[r²SCAN] hexagonal AuCuMg3Y3Zn [P-6, hexagonal]: principal component of the electric field gradient at the yttrium site = 3.83 ×10²¹ V/m², Y-site field-gradient asymmetry parameter = 0.38, principal component of the electric field gradient at the magnesium site = 0.17 ×10²¹ V/m², Mg-site field-gradient asymmetry parameter = 0.87, absolute value of the nuclear quadrupole coupling constant of magnesium = 0.811 MHz, highest Mg NQR frequency = 0.219 MHz
[r²SCAN] NiPdSi2 [Pmc21]: E_form = -0.48 eV per atom
[r2SCAN+U] cubic Ac4Al3O12V [Im-3m, cubic]: E_form = -3.58 eV per atom
[r²SCAN] orthorhombic Co3Ni3V2 [Pmmm, orthorhombic]: net magnetic moment μ = 0.10 Bohr magnetons per atom